First-principles data

Task: estimate the AM05 result for Ga2AsBi in P-4m2 (-1.5% biaxial strain in the (110) plane).
Answer: atomic volume 27 Å^3/atom

Q: What does r²SCAN give for CsSnIBr$_{2}$ perovskite in P4/mmm (uniaxial [110] strain of -2%)?
A: The average lateral strain is 0.651 %.

Task: estimate the LDA result for a sheet of TeMoO6 (on the lattice of WMoO6) (remark: doubtful).
Answer: work function Φ 8.3 eV

As measured, Pt3Fe (Pm-3m) has an ordered moment of 3.3 μB (Cu3Au type, for Fe, 0 K, saturation moment).
Task: estimate the RPBE result for L12 Pt$_{3}$Fe (remark: not the ground state).
Answer: DOS within ~0.2 eV of E$_{F}$ 0.942 states/eV per atom, Fermi-surface average of v$_{F}$ 3.549 10⁵ m/s, DOS spin polarization near E$_{F}$ -29.29 % and highest spin moment of any atom 3.488 Bohr magnetons